DFT results

| crystal | symmetry | case | method | remark | result |
|---|---|---|---|---|---|
| ReSSe | P-3m1 | - | optB88-vdW | without LO-TO splitting | highest zone-center phonon frequency 361 cm-1 |
| monoclinic ordered BeZnTe1.5Se0.5 | C2, no. 5 | - | PBEsol | - | mean electronic relative permittivity 7.984; long-wavelength refractive index (mean over directions) 2.825 |
| monoclinic YRhNi2 intermetallic | C2/m, no. 12 | - | HSE06 | doubtful: it relaxed to a cell whose proportions differ from the given one's by over 8% | net magnetic moment 0.34 μB/atom |
| Ru3AlNi2 | P3m1 | - | r2SCAN | - | shear modulus (Hill average) 121.8 GPa; Young's modulus (Hill average) 314.1 GPa; elastic constant C11 426.1 GPa; elastic constant C12 160.0 GPa; elastic constant C13 153.7 GPa; elastic constant C33 443.4 GPa |
| tetragonal platinum vanadium silicide PtV2Si2 | P4/mbm, no. 127 | at the lattice parameters of PtNi2Si2 | HSE06 | - | calculated band gap 0.00 eV |
| tetragonal silver bismuth fluoride AgBiF4 | I4_1/amd, no. 141 | - | PET-MAD-S 1.6 (machine-learned potential) | - | volume 15.1 Å³/atom |
| orthorhombic ordered SrSi1.5Ge0.5 | Pmm2, no. 25 | - | AM05 | - | formation energy -0.37 eV/atom |
| tetragonal ordered Cd0.25Hg0.5Zn0.25Te | P-4m2, no. 115 | - | PBEsol | - | lowest optical phonon at the zone centre (negative if imaginary) 24.07 cm⁻¹ |
| rhombohedral magnesium gallium hafnium oxide MgGa2HfO6 | R3, no. 146 | -1.2% uniaxial strain parallel to [11-20] | PBEsol | without LO-TO splitting | highest zone-center phonon frequency 675 cm-1 |
| tetragonal LaSb2O4Br | P4/mmm, no. 123 | - | CAM-B3LYP | - | calculated band gap 4.09 eV |
| hexagonal ZnO (zinc oxide) | P6_3mc, no. 186 | - | PET-MAD-S 1.6 (machine-learned potential) | without LO-TO splitting | highest zone-center phonon frequency 559 cm-1 |
| SrCa2Si | P4/mmm | on the lattice of SrCa2Ga | HSE12s | - | calculated band gap 0.00 eV |